CsYRu4Ge2As2 [P4/mmm] / r2SCAN / net spin moment: 0.00 μB per atom
LaAu3O6 [P-3m1] / r2SCAN / net spin moment: 0.00 μB per atom
Li₂CuGeS₄ [#121] / r2SCAN (remark: the magnetic order is undecided) / net spin moment: 0.12 μB per atom
MgGa2N2 [R-3m] / r2SCAN / net spin moment: 0.00 μB per atom
PtBe12 [I4/mmm] / r2SCAN / net spin moment: 0.00 μB per atom
Pb₂YSbO₆ [#13] / r2SCAN / net spin moment: 0.00 μB per atom
Sr₁₂Ga₄Al₁₀O₃₂Te [#82] / r2SCAN / net spin moment: 0.00 μB per atom
Cu₃ScO₆ [#206] / r2SCAN+U / net spin moment: 0.00 μB per atom